First-principles data

Ru(CO)5 on CO-precovered Ru(0001) (3.8 CO/nm²), 1.59 nm² of surface per periodic cell
functional: RPBE//rev-vdW-DF2
remark: the same calculation in rev-vdW-DF2 missed its lab check on clean surfaces; a ligand is bound by another atom than usual; it may split as it lands
adsorption energy (negative if bound): -1.28 eV

H2O adsorbed on the Mo(321) surface precovered with 10.8 × 10^14 F atoms/cm², 1.11 nm² of surface per periodic cell
functional: rev-vdW-DF2
remark: this method missed its lab check on clean surfaces
adsorption energy (negative if bound): -0.44 eV

HCOOH on CH2CHCH2-precovered Ir(211) (1.8 CH2CHCH2/nm²), 1.09 nm² of surface per periodic cell
functional: rev-vdW-DF2
remark: this method missed its lab check on clean surfaces
adsorption energy (negative if bound): -1.10 eV
change in adsorption energy from the clean surface (positive if weaker): 0.02 eV